Simulation summary

At the r²SCAN level, ZnCN2 in I-4m2, tetragonal shows a CBM effective mass of 0.67 m_0.

According to r2SCAN+rVV10, without spin-orbit coupling, over all directions, Mg2SnSiP4 in I-4, tetragonal has a CBM effective mass of 0.51 m_0.